{"compound": "In3AlAs2Sb2", "space_group": "Cmm2", "system": "+1% uniaxial strain along [010]", "method": "BEEF-vdW", "remark": "doubtful: differences from other cells or methods may come from unequal k-meshes, smearings or other settings; without LO-TO splitting", "highest zone-center phonon [cm-1]": 288}
{"compound": "Ti4NiPd", "space_group": "Cmmm, #65", "method": "r2SCAN meta-GGA", "remark": "without LO-TO splitting", "highest zone-center phonon [cm-1]": 322}
{"compound": "ordered MoS0.5Se0.5Te", "space_group": "R3m, #160", "method": "r²SCAN+rVV10", "remark": "without LO-TO splitting", "highest zone-center phonon [cm-1]": 412}
{"compound": "ordered CdS0.25Te0.75", "space_group": "P3m1, #156", "method": "r2SCAN meta-GGA", "remark": "without LO-TO splitting", "highest zone-center phonon [cm-1]": 267}
{"compound": "Ni2Cu2Sn", "space_group": "I4mm, #107", "method": "r2SCAN meta-GGA", "remark": "without LO-TO splitting", "highest zone-center phonon [cm-1]": 231}
{"compound": "ordered ScSi0.5Ge0.5", "space_group": "Amm2, #38", "system": "shear strain of +2.25% between the [010] and [001] directions", "method": "DFT (PBEsol)", "remark": "without LO-TO splitting", "highest zone-center phonon [cm-1]": 341}
{"compound": "Sr4SbTe2Cl", "space_group": "I4/mmm, #139", "system": "+1.2% isotropic strain within the (100) plane", "method": "r2SCAN meta-GGA", "remark": "without LO-TO splitting", "highest zone-center phonon [cm-1]": 141}
{"compound": "Pt4Pd3Si", "space_group": "I4/mmm", "method": "DFT (PBEsol)", "remark": "without LO-TO splitting", "highest zone-center phonon [cm-1]": 254}
{"compound": "FeS", "space_group": "P4/nmm", "system": "-2% uniaxial strain along [100]", "method": "rVV10", "remark": "without LO-TO splitting", "highest zone-center phonon [cm-1]": 398}
{"compound": "MgTi2Rh", "space_group": "P4mm, #99", "system": "under 6 GPa pressure", "method": "HSE06 hybrid DFT", "remark": "without LO-TO splitting", "highest zone-center phonon [cm-1]": 344}
{"compound": "YAlF6", "space_group": "Fm-3m, #225", "method": "DFT (PBEsol)", "remark": "without LO-TO splitting", "highest zone-center phonon [cm-1]": 646}
{"compound": "Zn2HgAsI3", "space_group": "Pm, #6", "system": "+1.6% isotropic strain within the (010) plane", "method": "PET-OMAD-S (machine-learned potential)", "remark": "without LO-TO splitting", "highest zone-center phonon [cm-1]": 251}
{"compound": "CuIn2AsSe2", "space_group": "I-4m2, #119", "system": "+1.5% isotropic strain within the (001) plane", "method": "MACE-MPA-0 (machine-learned potential)", "remark": "without LO-TO splitting", "highest zone-center phonon [cm-1]": 213}
{"compound": "YLuPAsO8", "space_group": "I-4m2", "method": "DFT (PBEsol)", "remark": "without LO-TO splitting", "highest zone-center phonon [cm-1]": 1028}
{"compound": "Ba2IrO4", "space_group": "I4/mmm, #139", "system": "+1% equibiaxial strain in (110), other strain components zero", "method": "PET-MAD-S 1.6 (machine-learned potential)", "remark": "without LO-TO splitting", "highest zone-center phonon [cm-1]": 535}
{"compound": "β-SrCN2", "space_group": "R-3m", "method": "PET-OMAD-S (machine-learned potential)", "remark": "without LO-TO splitting", "highest zone-center phonon [cm-1]": 2011}
{"compound": "RbK2H2F", "space_group": "I4/mmm, #139", "method": "r2SCAN meta-GGA", "remark": "without LO-TO splitting", "highest zone-center phonon [cm-1]": 760}
{"compound": "NbNiSn", "space_group": "F-43m, #216", "system": "under 1.5 GPa pressure", "method": "r2SCAN meta-GGA", "remark": "without LO-TO splitting", "highest zone-center phonon [cm-1]": 223}
{"compound": "HfTa2", "space_group": "P6/mmm, #191", "method": "HISS", "remark": "without LO-TO splitting", "highest zone-center phonon [cm-1]": 160}
{"compound": "ZrAuAl", "space_group": "P63/mmc", "system": "+1.5% uniaxial strain along [11-20]", "method": "PET-OMAD-S (machine-learned potential)", "remark": "without LO-TO splitting", "highest zone-center phonon [cm-1]": 320}
{"compound": "Al2BP3", "space_group": "I-4m2, #119", "method": "PET-OMAD-S (machine-learned potential)", "remark": "without LO-TO splitting", "highest zone-center phonon [cm-1]": 639}
{"compound": "ordered Cd0.2Zn0.8Se0.4Te0.6", "space_group": "R3m, #160", "method": "Stillinger-Weber (force field)", "remark": "without LO-TO splitting", "highest zone-center phonon [cm-1]": 306}
{"compound": "CdBeZn2S4", "space_group": "P3m1, #156", "method": "DFT (PBEsol)", "remark": "without LO-TO splitting", "highest zone-center phonon [cm-1]": 584}
{"compound": "KLi2SbS4", "space_group": "I-42m", "method": "HSE06 hybrid DFT", "remark": "without LO-TO splitting", "highest zone-center phonon [cm-1]": 391}
{"compound": "RbYS2", "space_group": "R-3m, #166", "method": "DFT (PBEsol)", "remark": "without LO-TO splitting", "highest zone-center phonon [cm-1]": 269}
{"compound": "ordered Rb0.5K1.5S", "space_group": "P-4m2, #115", "system": "in the unit cell of CsK3S2", "method": "r2SCAN meta-GGA", "remark": "without LO-TO splitting", "highest zone-center phonon [cm-1]": 177}
{"compound": "Ba2NiCuAs2", "space_group": "P-6m2, #187", "method": "PET-OMat-S (machine-learned potential)", "remark": "without LO-TO splitting", "highest zone-center phonon [cm-1]": 190}
{"compound": "Cd4Zn2Se2Te3S", "space_group": "P1", "method": "Stillinger-Weber (force field)", "remark": "without LO-TO splitting", "highest zone-center phonon [cm-1]": 397}
{"compound": "tin monotelluride (SnTe)", "space_group": "R-3m, #166", "system": "+0.75% isotropic strain within the (0001) plane", "method": "optB88-vdW", "remark": "without LO-TO splitting", "highest zone-center phonon [cm-1]": 157}
{"compound": "Zn2ZrO4", "space_group": "Pbam", "method": "r2SCAN meta-GGA", "remark": "without LO-TO splitting", "highest zone-center phonon [cm-1]": 684}
{"compound": "ordered HgS0.4Te0.6", "space_group": "Imm2, #44", "method": "r2SCAN meta-GGA", "remark": "without LO-TO splitting", "highest zone-center phonon [cm-1]": 240}
{"compound": "GdCuO2", "space_group": "P63/mmc, #194", "system": "-1% isotropic strain within the (0001) plane", "method": "MACE-MPA-0 (machine-learned potential)", "remark": "without LO-TO splitting", "highest zone-center phonon [cm-1]": 694}